Al on the B site (AlB) in zinc-blende boron arsenide (neutral) was studied in DFT-HSE06, where its nearest-neighbor Al–As distance (4 As atoms) equals 2.29 Å and its Al–As stretching force constant for the 4 nearest As neighbors equals 12.8 eV/Å².